Q: What does r2SCAN+rVV10 give for the YSi3 (0 1 0) surface (Cmcm)?
A: The E_vac − E_F is 5.2 eV.

Q: What does r²SCAN give for TcAcGe3 (Pm-3n)?
A: The formation energy is -0.4 eV atom⁻¹.

Task: estimate the r2SCAN+U result for TiMn8Si15O40 (P-1).
Answer: mean atomic volume 10 A^3/atom

Q: What does r²SCAN give for the Re4Ta4C (1 1 0) surface (P4/mmm)?
A: The γ_surf is 3.1 J m⁻².

Task: estimate the r2SCAN+rVV10 result for Sc2KSb2 (I4/mmm).
Answer: density 3.75 g/cm^3, signed distance to the hull of all other phases (positive above) 134 meV atom⁻¹, atomisation energy per atom 3.80 eV atom⁻¹ and density of states at the Fermi energy 0.27 per eV per atom

Q: What does r²SCAN give for HoTi31C31H (Cm)?
A: The density is 5.10 g/cm^3 and the density of states at the Fermi energy is 0.143 per eV per atom.

Q: What does r²SCAN give for LaAl2As3 (Cmc21)?
A: The computed band gap E_g is 0.8 eV.

Task: estimate the r²SCAN result for ScP5O14 (Pnma).
Answer: computed band gap E_g 5.0 eV